Simulation summary

DFT (r2SCAN) run on Ca3PbH4 (P4/mmm) finished: atomic volume = 17 Å³/atom
r2SCAN, from the optical spectrum run on BaBiPo2Te (#129) finished: free-carrier plasma energy = 5.94 eV
r2SCAN, of the electrons alone run on Li2CN2 (#139) finished: double refraction = 0.416, index of refraction (n) = 1.624
PBEsol with the coupling to phonons run on LiZr3P4 (#221) finished: Sommerfeld constant γ = 8.57 mJ/(mol K²)
HSE06 with spin-orbit coupling run on Ca2Sb (I4/mmm) finished: Eg (HSE06+SOC) = 0.43 eV, E_inv (HSE06, negative for inverted bands) = 0.60 eV, topological bandgap Eg,topo (HSE06) = 0.00 eV
a learned potential, on a structure that the potential relaxed and DFT didn't run on PtGaGe (#216) finished: MLIP-relaxed volume (no DFT relaxation) = 17.38 Å³/atom, formation energy from a machine-learning potential on its own relaxed structure without DFT relaxation = -0.486 eV per atom, energy relative to competing phases from a machine-learning potential, on a geometry optimized with the potential but not with DFT = -9 meV/atom
a learned potential, Reuss's bound at 300 K, on a structure that the potential relaxed and DFT didn't run on TlMo3Te3 (#176) finished: Reuss bulk modulus at 300 K from a machine-learning interatomic potential = 34 GPa
r2SCAN+rVV10 run on Sb3O3(BO3) (#146) finished: formation enthalpy = -1.6 eV per atom
DFT (PBEsol) run on NaCu2P2 (#139) finished: room-temperature resistivity = 10 μΩ-cm
hybrid DFT (HSE06) run on KNaBe2F6 (#8) finished: computed Eg (direct) = 8.97 eV
r2SCAN with independent particles and G0W0's gap, at long wavelengths run on Ba3Ge2O4Te3 (#160) finished: long-wavelength birefringence in the independent-particle approximation = 0.110, index of refraction n(λ → ∞) at the independent-particle level = 2.13
DFT-LDA run on PbCd5Ti7O20 (P1) finished: density ρ = 6.59 g/cm³
DFT (r2SCAN) run on Li2NpS3 (#65) finished: density ρ = 4.44 g/cm³, energy relative to competing phases = -25 meV/atom, cohesive energy = 4.45 eV per atom
DFT (r2SCAN) run on Ni2B (#140) finished: formation enthalpy = -0.3 eV per atom [measured: formation enthalpy -0.22 eV/atom (tetragonal, 298 K)]
DFT (r2SCAN) run on LaAl2C2 (#164) finished: formation enthalpy = -0.4 eV per atom
DFT (r2SCAN) run on CaPd3 (#221) finished: current spin polarization (I_maj − I_min)/(I_maj + I_min) = 0.0 %, lowest plasma frequency ωp along any direction = 4.48 eV, ωp (maximum over directions) = 4.48 eV, ρλ product = 13.4 10⁻¹⁶ Ω m², ρλ along the best axis = 13.4 10⁻¹⁶ Ω m², ρλ along the worst axis = 13.4 10⁻¹⁶ Ω m²